DFT results

compound, system, method, remark, outward kinetic energy left to the AlBr3 once it has escaped (estimated after a recoil of 4.764 eV) [eV]
initially clean Al(111) surface with Br at a coverage of 4.8 × 10¹⁴ cm⁻², "recoil ejection of AlBr2 from the surface, outward normal recoil of the whole AlBr2 group, 1 Al-Al and 1 Al-Br bonds to the surface, Al 0.98 Å below the highest atom, 0.83 nm² cell at 0 K", r2SCAN molecular dynamics, not checked against measurements, 0.04